First-principles data

Within DFT (LDA), ordered SrCaSi0.75Ge0.25 [I4mm, No. 107] (remark: doubtful: the gap is so narrow that the bands may be inverted) is found to have a directional harmonic mean hole mass ⟨1/mh*⟩⁻¹ of 0.308 mₑ.